DFT results

Calculations on the (010) surface of MgZn4Se4Te (Imm2) (8.2 Å film) with hybrid DFT (HSE06) yield an E_vac − E_VBM of 6.00 eV.

With hybrid DFT (HSE06), we obtain for the (11-20) O3-NaCoO2 surface (5.8 Å thick) (remark: doubtful) an E_vac − E_VBM of 5.87 eV.

Calculations on the (11-20) BeZn3S2Se2 surface (R3m) (3.8 Å thick) with HSE03 yield an E_vac − E_VBM of 6.69 eV.

Calculations on iron replacing palladium in a sheet of PdGeS3 (1 in every 4 substituted) with hybrid DFT (HSE06) (remark: doubtful) yield an E_vac − E_VBM of 5.80 eV.

Calculations on the (010) NbVO5 surface (P21/m) (3.7 Å thick) with hybrid DFT (HSE06) yield an E_vac − E_VBM of 8.10 eV.

Calculations on the (100) InAl2As3 surface (Pmn21) (8.2 Å thick) with r²SCAN+D3(BJ)-ATM yield an E_vac − E_VBM of 5.51 eV.

Calculations on the (110) MgCu2SnSe4 surface (Pmn21) (10.6 Å thick) with optB88-vdW yield an E_vac − E_VBM of 4.91 eV.

Calculations on the (100) FeSO4 surface (Pmn21) (8.9 Å thick) with DFT (r2SCAN) (remark: not the ground state) yield an E_vac − E_VBM of 5.35 eV.